Computed values

With TPSS, we obtain for SnPb6AlZr10 in P-31m a D(E) averaged from about 0.4 eV below to about 0.4 eV above EF of 0.616 states/eV per atom.
Calculations on CuCdZnO3 in P4mm with rev-vdW-DF2 yield a D(E) averaged from about 0.4 eV below to about 0.4 eV above EF of 0.321 states/eV per atom, a spin polarisation near the Fermi level of -3.28 % and a max. atomic spin moment ms of 0.172 μB.
Calculations on NbGaTe4 in P2/m with PBE+D3(BJ) yield a D(E) averaged from about 0.4 eV below to about 0.4 eV above EF of 0.518 states/eV per atom.
With DFT-r2SCAN, we obtain for ZrNbCN in P4mm (+3% biaxial strain in the (001) plane) a D(E) averaged from about 0.4 eV below to about 0.4 eV above EF of 0.394 states/eV per atom.
With DFT-PBEsol, we obtain for Fe9PtPd2 in P4/mmm (-0.5% biaxial strain in the (001) plane) a D(E) averaged from about 0.4 eV below to about 0.4 eV above EF of 1.151 states/eV per atom, a spin polarisation near the Fermi level of -44.84 %, a max. atomic spin moment ms of 2.676 μB, an energy relative to the unstrained structure of 0.183 meV per atom and a half-trace of the in-plane stress tensor (compression negative) of -0.387 GPa.
With DFT-PBE, we obtain for Pt2Ge in Pnma a D(E) averaged from about 0.4 eV below to about 0.4 eV above EF of 0.252 states/eV per atom.
With DFT-r2SCAN, we obtain for Ni2Co2Zr3Si5 in Pmm2 a D(E) averaged from about 0.4 eV below to about 0.4 eV above EF of 0.353 states/eV per atom.
Calculations on MoRu5 in P-3m1 (cell parameters taken from Ru5Co) with DFT-PBEsol yield a D(E) averaged from about 0.4 eV below to about 0.4 eV above EF of 0.826 states/eV per atom.